Calculated properties

the gas-phase dissociative ionization e⁻ + Hf(NEt2)3 → Hf(NEt2)2 + NEt2⁺ (rearranged) + 2 e⁻ by B2GP-PLYP-D3(BJ)//ωB97X-D3(BJ) (remark: not checked against measurements) → thermochemical threshold at 0 K 9.03 eV
Ge(OH)$_{2}$⁺ formation from gas-phase GeF(OH)$_{2}$ (e⁻ + GeF(OH)$_{2}$ → Ge(OH)$_{2}$⁺ + F + 2e⁻) by B2GP-PLYP-D3(BJ)//ωB97X-D3(BJ) (remark: not checked against measurements) → thermochemical threshold at 0 K 12.78 eV
gas-phase dissociative ionization e⁻ + Fe(CO)3(NMe3) → Fe(CO)2(NMe3)⁺ + CO + 2 e⁻ by PBE0-D3(BJ)//ωB97X-D3(BJ) (remark: not checked against measurements; a ground state's spin is unsure) → thermochemical threshold at 0 K 7.40 eV
gas-phase dissociative ionization e⁻ + ScHEt2 → ScHEt + C2H5⁺ + 2 e⁻ by CCSD(T)//ωB97X-D3(BJ) (remark: not checked against measurements) → thermochemical threshold at 0 K 11.12 eV
Ge(GeH$_{3}$)Cl$_{2}$⁺ formation from gas-phase Ge(GeH$_{3}$)Cl$_{3}$ (e⁻ + Ge(GeH$_{3}$)Cl$_{3}$ → Ge(GeH$_{3}$)Cl$_{2}$⁺ + Cl + 2e⁻) by ωB97M-V//ωB97X-D3(BJ) (remark: not checked against measurements) → thermochemical threshold at 0 K 11.30 eV
the gas-phase dissociative ionization e⁻ + AlMe2(StBu) → AlMe(StBu) + CH3⁺ + 2 e⁻ by r²SCAN-D4//ωB97X-D3(BJ) (remark: not checked against measurements) → thermochemical threshold at 0 K 13.33 eV
gas-phase electron-impact dissociative ionization Fe(CO)(NO)$_{2}$ + e⁻ → NO⁺ + Fe(CO)(NO) + 2e⁻ by PBE0-D3(BJ)//ωB97X-D3(BJ) (remark: not checked against measurements) → thermochemical threshold at 0 K 11.65 eV
gas-phase dissociative electron attachment e⁻ + NiMe → Ni⁻ + CH3 by PBE0-D3(BJ)//ωB97X-D3(BJ) (remark: not checked against measurements; the double hybrid and the other functionals disagree) → thermochemical threshold at 0 K 1.40 eV
gas-phase dissociative ionization e⁻ + Zr(NCO)(OMe)3 → Zr(NCO)(OMe)2⁺ + OCH3 + 2 e⁻ by PBE0-D3(BJ)//ωB97X-D3(BJ) (remark: not checked against measurements) → thermochemical threshold at 0 K 11.07 eV
gas-phase ion-pair formation e⁻ + GeF4(OMe2) → GeF4⁻ + Me2O⁺ + e⁻ by PBE0-D3(BJ)//ωB97X-D3(BJ) (remark: not checked against measurements) → thermochemical threshold at 0 K 8.49 eV
the gas-phase dissociative electron attachment e⁻ + Zn(SH)2 → Zn(SH)⁻ + SH by CCSD(T)//ωB97X-D3(BJ) (remark: not checked against measurements) → thermochemical threshold at 0 K 1.87 eV
Br⁺ fragment ion production via e⁻ + WBr5 → WBr4 + Br⁺ + 2e⁻ in the gas phase by CCSD(T)//ωB97X-D3(BJ) (remark: not checked against measurements) → thermochemical threshold at 0 K 13.67 eV
gas-phase dissociative electron attachment e⁻ + CuCp(NH3) → CuCp⁻ + NH3 by ωB97M-V//ωB97X-D3(BJ) (remark: not checked against measurements; a structure keeps a stray imaginary mode) → thermochemical threshold at 0 K 0.69 eV
CClBr + Cl⁻ channel of DEA to gaseous CCl$_{2}$Br by CCSD(T)//ωB97X-D3(BJ) (remark: not checked against measurements) → thermochemical threshold at 0 K -0.72 eV
gas-phase dissociative electron attachment e⁻ + Ru(EtCp)Et → Ru(EtCp) + C2H5⁻ by B2GP-PLYP-D3(BJ)//ωB97X-D3(BJ) (remark: not checked against measurements) → thermochemical threshold at 0 K 3.59 eV
gas-phase dissociative ionization e⁻ + InEt2Cl → InEt2⁺ + Cl + 2 e⁻ by ωB97M-V//ωB97X-D3(BJ) (remark: not checked against measurements) → thermochemical threshold at 0 K 10.07 eV
gas-phase dissociative ionization e⁻ + ZnMe(hmds) → Zn(hmds) + CH3⁺ + 2 e⁻, hmds: bis(trimethylsilyl)amido by B2GP-PLYP-D3(BJ)//ωB97X-D3(BJ) (remark: not checked against measurements) → thermochemical threshold at 0 K 12.98 eV
the gas-phase ion-pair formation e⁻ + TiCpF3 → TiCpF2⁺ + F⁻ + e⁻ by ωB97M-V//ωB97X-D3(BJ) (remark: not checked against measurements) → thermochemical threshold at 0 K 9.67 eV
SiBr⁻ + F dissociation channel of electron attachment to an isolated SiFBr molecule by ωB97M-V//ωB97X-D3(BJ) (remark: not checked against measurements) → thermochemical threshold at 0 K 5.10 eV
gas-phase dissociative electron attachment e⁻ + MoO2Cl(OtBu) → MoO2(OtBu) + Cl⁻ by r²SCAN-D4//ωB97X-D3(BJ) (remark: not checked against measurements) → thermochemical threshold at 0 K 0.91 eV
gas-phase ion-pair formation e⁻ + SiMeCl3 → SiCl3⁻ + CH3⁺ + e⁻ by r²SCAN-D4//ωB97X-D3(BJ) (remark: not checked against measurements) → thermochemical threshold at 0 K 11.13 eV
gas-phase ion-pair dissociation e⁻ + C$_{5}$F$_{12}$ → CF$_{3}$CFCF$_{2}$CF$_{2}$CF$_{3}$⁺ (rearranged) + F⁻ + e⁻, parent molecule: perfluoropentane by ωB97M-V//ωB97X-D3(BJ) (remark: not checked against measurements) → thermochemical threshold at 0 K 10.75 eV
gas-phase dissociative electron attachment e⁻ + SiF3(NEtMe) → SiF2(NEtMe)⁻ + F by PBE0-D3(BJ)//ωB97X-D3(BJ) (remark: not checked against measurements) → thermochemical threshold at 0 K 5.06 eV
the gas-phase ion-pair formation e⁻ + InMeBr → InBr⁺ + CH3⁻ + e⁻ by r²SCAN-D4//ωB97X-D3(BJ) (remark: not checked against measurements) → thermochemical threshold at 0 K 9.89 eV